DFT (PBE) run on tetragonal AuInSn2 in No. 99 (remark: doubtful: the k-mesh, or the interpolation on it, may be too coarse) finished: density of states within about 0.2 eV of the Fermi level = 0.462 states/eV per atom, mean Fermi velocity = 8.049 10⁵ m/s